Compound  Space group  System  Functional  Remark  Result
clean TiN(100)  -  surface Ti atom (bonded to 5 N, and to O of the adsorbate; level with the adsorbate-free surface's top heavy atom; one of 2 alike) beside intact adsorbed CO2, adsorption density 0.86 nm⁻²  RPBE ΔSCF on r2SCAN+rVV10 geometries  its lab check passed, but had no case like this; its calibration, in a metal, may not carry over  binding energy E_b of the titanium 2p3/2 level with respect to the Fermi energy after calibration to one experimental line 455.01 eV
single-silanol-terminated (101) surface of α-cristobalite SiO2 with a hydroxyl density of 4.9 nm⁻²  -  etch step (*O)3TiF + H2O(g) → (*O)2TiF(OH)···*OH (H2O adding across the Ti-O back bond; Ti in place of the reacting Si atom), computational cell spanning 1.63 nm² in the surface plane  HSE06-D3(BJ)//r2SCAN+rVV10  not checked against measurements  adsorption energy E_ads before reaction (negative = exothermic) -0.58 eV; product energy minus the sum of the isolated reactant energies -0.07 eV; energy of reaction from isolated reactants to product at the most favorable site sampled -0.32 eV
a free-standing (001) film of 4 cation layers cut from polar orthorhombic (Pca21) HfO2  -  polar axis c, with 2 H2O taken up on each face per 26 Å² cell  one-shot HSE06 on r2SCAN+rVV10 orbitals and geometries  not checked against measurements; it may have no barrier to the lower form; sensitive to the arrangement of H; only metastable; the k-mesh can miss a band edge  ionization potential of the positively poled surface 5.06 eV; ionization energy of the negative polar surface 5.78 eV; P+ surface electron affinity 0.70 eV; EA of the negatively polarized surface 1.42 eV; calculated VBM–CBM gap (counting any surface states) 4.36 eV
gas-phase dissociation ZnCl2(SMe2) → ZnCl2 + Me2S  -  -  ωB97M-V//ωB97X-D3(BJ)  not checked against measurements  BDE at 0 K 0.75 eV
monoclinic Ga2O3  -  interstitial Au (Au_i) diffusion, path: the lowest for long-range travel along one line, charge +1  r²SCAN  not checked against measurements  diffusion barrier at -1.5% volume change under isotropic (hydrostatic) strain 0.709 eV; diffusion barrier at +1.5% volume change under isotropic (hydrostatic) strain 0.698 eV; diffusion barrier at +2% equibiaxial strain in the (001) plane 0.727 eV; migration energy at -1% strain under uniaxial stress along [100] 0.725 eV; migration energy at +1% strain under uniaxial stress along [100] 0.683 eV
pyrite-type NiP2  -  structure optimized with r2SCAN  r2SCAN + Boltzmann transport with a constant relaxation time  this method missed its lab check on Hall coefficients for a constant mean free path; its Fermi surface is small, so slight doping could change this greatly; it has a gap, or nearly one, in some functional, so may be no metal  ordinary Hall coefficient for ω_cτ ≪ 1 at 295 K (R_H < 0 for electrons) 426 ×10⁻¹⁰ m³/C
loss of one H atom from adsorbed HCOOH to the Mo(110) surface, leaving COOH* and H*, at an oxygen precoverage of 6.2 atoms per nm²  -  1.12 nm² of surface per periodic cell  rev-vdW-DF2  this method missed its lab check on clean surfaces' barriers; the barrier may be too high, as the path starts above the reactants' lowest state; the layer rearranges into a higher form than its reference, and a lower one may exist  reverse reaction barrier with respect to separately adsorbed products 0.85 eV; difference in gas-referenced transition-state energy between the covered and clean surfaces (covered − clean) 0.43 eV
gas-phase reaction Al(tBu)3 → AlH(tBu)2 + Me2C=CH2  -  -  PBE0-D3(BJ)  -  absolute value of the TS imaginary frequency 715 cm^-1; transition-state C-H bond length (bond being broken) 1.712 angstrom; transition-state Al-C bond length (bond being broken) 2.198 angstrom; transition-state Al-H bond length (bond being formed) 1.669 angstrom
gaseous RuCpEt  -  name: (cyclopentadienyl)(ethyl)ruthenium  PBE0-D3(BJ)//ωB97X-D3(BJ)  not checked against measurements  ionisation energy (vertical) 6.72 eV; adiabatic ionization energy (AIE) 6.44 eV; EA_v 0.14 eV; adiabatic electron affinity EA_ad 0.41 eV; vertical detachment energy (VDE) of the anion 0.59 eV
adsorbate-free Cu (111) facet  -  C atom (bonded to 3 H and S) of intact adsorbed MeSO3H, adsorption density 1.14 nm⁻²  r2SCAN+rVV10  -  d(C–H) 1.09 angstrom; d(C–S) 1.76 angstrom; height relative to the topmost heavy atom of the surface before adsorption 3.5 angstrom
isolated neutral V–Nb atom pair  -  most stable electronic state found  scalar-relativistic r2SCAN  -  highest occupied one-electron energy level at an internuclear separation of 1.2 Å -3.28 eV; highest occupied one-electron energy level at an internuclear separation of 1.3 Å -2.74 eV; highest occupied one-electron energy level at an internuclear separation of 1.4 Å -2.42 eV; highest occupied one-electron energy level at an internuclear separation of 1.5 Å -3.34 eV; highest occupied one-electron energy level at an internuclear separation of 1.6 Å -3.57 eV; highest occupied one-electron energy level at an internuclear separation of 1.8 Å -3.98 eV
isolated neutral Sc–Fe atom pair  -  unrestricted formalism, lowest electronic state obtained  scalar-relativistic r2SCAN  -  number of excess majority-spin electrons at a distance of 0.2 Å 3; number of excess majority-spin electrons at a distance of 0.25 Å 1; number of excess majority-spin electrons at a distance of 0.3 Å 1; number of excess majority-spin electrons at a distance of 0.35 Å 1; number of excess majority-spin electrons at a distance of 0.4 Å 3; number of excess majority-spin electrons at a distance of 0.45 Å 3
gaseous SiClBr2I  -  name: dibromochloroiodosilane  binary-encounter-Bethe (BEB) theory on Hartree-Fock orbitals with an ωB97M-V threshold  not checked against measurements  total electron ionization (EI) cross-section maximum 18.1 Å²; energy of the electron-impact ionisation cross-section maximum 62 eV
Y-doped rutile TiO2 with 2 Y replacing Ti and 1 O vacancy per 8 formula units  -  lowest-energy configuration found, (101) film coherently strained to RuO2, space group P1  PBEsol  not checked against measurements; the rutile cell is partly reconstructed  strain energy with respect to the stress-free structure 101.9 meV per formula unit; average biaxial stress (+ tensile, − compressive) -4.0 GPa; in-plane epitaxial strain applied through basal lattice constant a (positive for tension) -5.93 %; ε_in-plane imposed through lattice constant c (tensile strain positive) -0.85 %
tetragonal SrIrGe3  I4mm, No. 107  structure optimized with r2SCAN  r2SCAN with spin–orbit coupling  -  ⟨v_F⟩ 6.37 ×10⁵ m/s
the gas-phase dissociative ionization e⁻ + SbH2(NH2) → SbH(NH2)⁺ + H + 2 e⁻  -  -  B2GP-PLYP-D3(BJ)//ωB97X-D3(BJ)  not checked against measurements  thermochemical reaction threshold ΔE(0 K) 9.78 eV